Simulation summary

PET-OMAD-S (machine-learned potential) run on orthorhombic Nb₂CuSi₂ (Immm) (remark: without LO-TO splitting) finished: maximum zone-center phonon frequency (no LO-TO splitting) = 448 cm-1
DFT-HSE06 run on monoclinic Cs₂BaZnCdS₄ (Cm) finished: enthalpy of mixing ΔH_mix from the C2/m end members Cs₂BaZn₂S₄ and Cs₂BaCd₂S₄ = 8.670 meV atom⁻¹
r²SCAN+D3(BJ) run on triclinic In₂Ga₃Al₃Sb₈ (P1), As substitutional on Sb (site 6 of 8), substitution level 1/16 (remark: doubtful: it includes the strain energy of another functional's geometry) finished: substitution energy = -0.23 eV
optB88-vdW run on cubic AuCu₄Sn (F4̄3m), neutral Au vacancy, 24-atom supercell finished: DOS within ~0.4 eV of E_F = 0.380 states/eV per atom
SOGGA run on YMnAlS4 (Imma), neutral Al vacancy, 28-atom cell (remark: not the ground state) finished: DOS within ~0.4 eV of E_F = 0.248 states/eV per atom, degree of spin polarisation around E_F = 77.74 %, total magnetic moment per cell = 16.96 μ_B, maximum local spin moment = 3.773 μ_B
DFT-PBEsol run on TaW3Co6 (P1) finished: DOS within ~0.4 eV of E_F = 0.888 states/eV per atom, enthalpy of mixing ΔH_mix from the Fdd2 end members Ta₂Co₃ and W₂Co₃ = 1.042 meV atom⁻¹
DFT-HSE06 run on trigonal Sr₂TeBr₂(112̄0) (P3̄m1), slab thickness = 9.5 Å finished: calculated minimum direct band gap = 3.610 eV
rVV10 run on orthorhombic NbW₃S₆Se₂ (Imm2), Bi substitutional on Se, substitution level 1/4 finished: substitution energy = 2.09 eV